Calculations on SiO₂(101)-supported Nb_3 (α-cristobalite phase, 2.4 –OSiMe3 and 2.4 –OH per nm² of surface) (most stable cluster geometry obtained, surface reaction not included) with rev-vdW-DF2 (remark: the same calculation in r2SCAN+rVV10 missed its lab check; may include a change of the surface itself; an atom lies within the surface; rests on an intact structure that is metastable against reacting with the surface) yield an E_f/atom, referenced to the bulk metal of 3.60 eV.